Calculated properties

amorphous SiO₂ surface bearing 4.1 OH groups per nm², reaction [C8H17O3P]H* + Ru(EtCp)2 → [C8H17O3P]Ru(EtCp)* + EtCpH (Ru(EtCp)2 = bis(ethylcyclopentadienyl)ruthenium) at a full inhibitor layer of octylphosphonic acid (bound by OctPO3H2 + OH* → PC8H18O3* + H2O; 4.1 per nm²), less one molecule per cell,, A = 1.45 nm² per cell; rev-vdW-DF2//r2SCAN+rVV10 (remark: not checked against measurements; one patch of a glass that a learned potential made; the reference layer relaxed to a lower form; the slab has a lower form); reaction energy before product desorption, relative to the separated reactants: 1.91 eV
clean TiN(100), reaction Mo(CO)6 → Mo(CO)5* + CO* at a full inhibitor layer of iodoethane (bound by EtI → C2H5* + I*; 1.7 per nm²), less one molecule per cell,, A = 1.78 nm² per cell; optB88-vdW//r2SCAN+rVV10 (remark: not checked against measurements; its electronic state is in doubt); reaction energy before product desorption, relative to the separated reactants: -1.12 eV
amorphous HfO₂ surface bearing 6.7 OH groups per nm², reaction [C5H7O2]* + Hf(MeCp)2Me2 → Me* + [C5H7O2]Hf(MeCp)2Me* (Hf(MeCp)2Me2 = dimethylbis(methylcyclopentadienyl)hafnium) at a full inhibitor layer of acetylacetone (enol) (bound by Hacac + OH* → C5H7O2* + H2O; 3.3 per nm²), less one molecule per cell,, A = 1.19 nm² per cell; r2SCAN+rVV10 (remark: not checked against measurements; one patch of a glass that a learned potential made); reaction energy before product desorption, relative to the separated reactants: 0.39 eV
pristine Ru(0001), reaction Ru(tmm)(CO)3 → Ru(tmm)(CO)2* + CO* (Ru(tmm)(CO)3 = tricarbonyl(trimethylenemethane)ruthenium) at a full inhibitor layer of phenol (bound by phenol → C6H5O* + ½ H2; 2.5 per nm²), A = 1.57 nm² per cell; r2SCAN+rVV10 (remark: not checked against measurements; the inhibitors move aside, over an unknown barrier); reaction energy before product desorption, relative to the separated reactants: -0.39 eV
pristine W(110), reaction Mo(cht)(CO)3 → C10H7MoO3* + H* (by C-H scission; Mo(cht)(CO)3 = tricarbonyl(cycloheptatriene)molybdenum) at a full inhibitor layer of ethanol (bound by EtOH → C2H5O* + ½ H2; 6.7 per nm²), less one molecule per cell,, A = 1.48 nm² per cell; optB88-vdW//r2SCAN+rVV10 (remark: not checked against measurements; the inhibitors move aside, over an unknown barrier; the reference layer relaxed to a lower form); reaction energy before product desorption, relative to the separated reactants: 1.08 eV
pristine Cu(111), reaction Cu(dmap)2 → Cu(dmap)* + dmap* (Cu(dmap)2 = bis(1-dimethylamino-2-propoxo)copper), A = 1.48 nm² per cell; RPBE//r2SCAN+rVV10 (remark: not checked against measurements); ΔE, separated reactants → adsorbed products, annealed surface: 0.08 eV